DFT results

amorphous Ga-Zn oxide (Ga:Zn = 1:1), O atom (bonded to 2 Ga and 1 Zn; 3.19 Å from the defect) at interstitial H (charge +1; as a hydroxyl; nearest metals Zn at 2.4 Å, Ga at 2.4 Å, Zn at 2.4 Å, Ga at 2.6 Å and Zn at 3.0 Å) by HSE06 on r2SCAN geometries (remark: such values missed their lab check; a learned potential made the glass) → ¹⁷O quadrupolar coupling constant C_Q 4.97 MHz
In-Zn-O in the amorphous phase (In:Zn at. ratio 1:3), O atom (bonded to 2 In and 2 Zn; 3.19 Å from the defect) at an O vacancy (charge +2; the missing O was bonded to 4 Zn; nearest metals Zn at 1.8 Å, Zn at 1.9 Å, Zn at 2.0 Å, Zn at 2.1 Å and Zn at 3.0 Å) by LAK on r2SCAN geometries (remark: such values missed their lab check; a learned potential made the glass) → ¹⁷O quadrupolar coupling constant C_Q 1.94 MHz